Computed values

With DFT (PBEsol), we obtain for BaPdSiGe2 in Fmm2, #42 a mean density of states in a window of roughly ±0.4 eV centred on E_F of 0.357 states/eV per atom.